When an O atom (bonded to 1 In and 2 Ga; 3.15 Å from the defect) at an O vacancy holding one H (charge +1; as H on metal; the missing O was bonded to 2 Ga and 1 Zn; nearest metals Ga at 1.7 Å, Zn at 1.8 Å, Ga at 2.1 Å, Zn at 3.6 Å and In at 3.6 Å) in amorphous InGaZnO4 cooled from the melt at 3 K/ps is calculated with r2SCAN (remark: such values missed their lab check; a learned potential made the glass; includes a lasting rearrangement of the glass), the C_Q(¹⁷O) is 4.82 MHz and the EFG tensor asymmetry is 0.54.